Within hybrid DFT (HSE06), a (11-20)-oriented surface of Bi2Cs5Cu (R-3m, rhombohedral) (12.9-Å-thick slab) is found to have an electron affinity of 1.70 eV. Within hybrid DFT (HSE06), a (11-20)-oriented surface of CdMg2O4Zn (P3m1, trigonal) (6.7-Å-thick slab) is found to have an electron affinity of 3.41 eV. A (100)-oriented surface of IrSiTe (P2_1/c, monoclinic) (5.8-Å-thick slab) was studied in revTPSS, where its electron affinity equals 5.04 eV. Within hybrid DFT (HSE06), a (11-20)-oriented surface of CdS4Zn3 (R3m, rhombohedral) (9.6-Å-thick slab) is found to have an electron affinity of 3.49 eV. A (11-20)-oriented surface of Ge4SSe4Sn (R3m, rhombohedral) (3.9-Å-thick slab) was studied in hybrid DFT (HSE06), where its electron affinity equals 3.65 eV. A (001)-oriented surface of SSn (P2_12_12_1, orthorhombic) (19.4-Å-thick slab) was studied in DFT (r2SCAN), where its electron affinity equals 3.68 eV. Experimentally, SSn (Pnma) has an electron affinity of 3.65 eV (single crystal, 300 K, XPS and IPES). Within DFT (r2SCAN), a (11-20)-oriented surface of BiCuSr (P6_3/mmc, hexagonal) (6.9-Å-thick slab) is found to have an electron affinity of 3.62 eV. A (11-20)-oriented surface of Cl6CsInV (P312, trigonal) (6.5-Å-thick slab) was studied in hybrid DFT (HSE06) (remark: not the ground state), where its electron affinity equals 3.49 eV. The (010) surface of RbBeCl3 (Cmc21) (20.6 Å film) was studied in WC, where its electron affinity equals 1.60 eV. The (001) surface of GaSb (P42/mnm) (8.7 Å film) was studied in DFT-LDA, where its electron affinity equals 4.44 eV. When GaSb (F-43m) is measured, the electron affinity is 4.1 eV. A (010)-oriented surface of AlB2Ga2P5 (Cm, monoclinic) (7.1-Å-thick slab) was studied in DFT (PBEsol), where its electron affinity equals 4.55 eV. A (11-20)-oriented surface of Cd4MgTe5 (R3m, rhombohedral) (6.9-Å-thick slab) was studied in DFT (r2SCAN), where its electron affinity equals 3.50 eV.